Simulation summary

[r²SCAN] CN4Pa5 (space group Immm): formation energy = -1.56 eV atom⁻¹
[r2SCAN+rVV10] C6H6ClO2PSn (space group P-1): formation energy = -0.49 eV atom⁻¹
[r²SCAN] FeS4V2 (space group P1): formation energy = -1.03 eV atom⁻¹
[r²SCAN] F5K2Ru (space group C2/m): formation energy = -2.51 eV atom⁻¹
[r²SCAN] AlO6WY (space group P-31c): formation energy = -3.07 eV atom⁻¹
[r2SCAN+U] CoK2O4Si (space group Pca21): formation energy = -2.29 eV atom⁻¹
[r²SCAN] HfZnGa (space group C2/m): formation energy = -0.44 eV atom⁻¹
[r²SCAN] B2EuH6 (space group C2/m): formation energy = -0.42 eV atom⁻¹
[r2SCAN+rVV10] C5H11GdO8 (space group P21/m): formation energy = -1.13 eV atom⁻¹
[r²SCAN] Cs6F12Ru (space group R-3): formation energy = -2.48 eV atom⁻¹
[r2SCAN+rVV10] Ce2Cs2Se6U (space group C2/m): formation energy = -1.88 eV atom⁻¹
[r²SCAN] Al3IrY2 (space group P63/mmc): formation energy = -0.83 eV atom⁻¹
[r2SCAN+U] AsCaNiO5 (space group P212121): formation energy = -1.89 eV atom⁻¹
[r2SCAN+rVV10] Fr3Sb2Cl9 (space group P-3m1): formation energy = -1.70 eV atom⁻¹
[r2SCAN+rVV10] MoO3Cl (space group P1): formation energy = -1.63 eV atom⁻¹
[r2SCAN+rVV10] C3H16Cd2N2O14S3 (space group P-1): formation energy = -0.99 eV atom⁻¹
[r2SCAN+U] Bi2MoO8Sb (space group Cmmm): formation energy = -1.56 eV atom⁻¹
[r²SCAN] BNZr3 (space group Cmcm): formation energy = -1.07 eV atom⁻¹
[r²SCAN] B4NdRu4 (space group I41/acd): formation energy = -0.49 eV atom⁻¹
[r²SCAN] ordered Zr2In0.5Ga0.5 (space group P4/mcc): formation energy = -0.38 eV atom⁻¹
[r2SCAN+U+rVV10] Br4CuLiTl (space group P-1): formation energy = -0.91 eV atom⁻¹
[r2SCAN+rVV10] Ge2PtSe3Y6 (space group C2/m): formation energy = -1.62 eV atom⁻¹
[r2SCAN+rVV10] CePmRb2Se4 (space group P2/m): formation energy = -2.02 eV atom⁻¹
[r²SCAN] BaSr12Ag6 (space group Im-3): formation energy = -0.15 eV atom⁻¹
[r²SCAN] CaCd2EuPb2 (space group P3m1): formation energy = -0.54 eV atom⁻¹
[r2SCAN+rVV10] AlCa2ClO3 (space group P4/nmm): formation energy = -3.25 eV atom⁻¹
[r2SCAN+rVV10] Cl6Li2SbTl (space group R-3): formation energy = -1.49 eV atom⁻¹
[r²SCAN] Ag2CaSn (space group Fm-3m): formation energy = -0.34 eV atom⁻¹
[r²SCAN] CdCsO9P3 (space group Pnma): formation energy = -2.29 eV atom⁻¹
[r2SCAN+rVV10] RbNaMgCl4 (space group P21/m): formation energy = -2.18 eV atom⁻¹
[r²SCAN] Cu4La11Si6 (space group C2/m): formation energy = -0.59 eV atom⁻¹
[r²SCAN] MnNiPdAl (space group I-4m2): formation energy = -0.56 eV atom⁻¹